DFT results

| formula | symmetry | theory | volume [Å³/atom] |
|---|---|---|---|
| Sc3CrN4 | P2/c | r²SCAN | 10.8 |